Simulation summary

Pu2P3N7 (P2_12_12, #18) by DFT (r2SCAN) → mean Bader charge (Pu) 2.02 e, mean Bader charge (P) 3.56 e, mean Bader charge (N) -2.10 e
MnNi2Rh (P4/mmm) by DFT (r2SCAN) → states at the Fermi level per eV per atom of its element (Mn 3d) 0.66, states at the Fermi level per eV per atom of its element (Ni 3d) 0.83, states at the Fermi level per eV per atom of its element (Rh 4d) 1.20
CsPaCl6 (F-43m, #216) by r²SCAN+rVV10 → energy above hull 36 meV/atom, cohesive energy 4.22 eV/atom, density 3.39 g/cm³, formation energy with spin-orbit coupling -2.295 eV/atom
Ba2MnNbS6 (Fm-3m, #225) by DFT (r2SCAN) → band centre from the Fermi level (filled shells, S 3p) -2.54 eV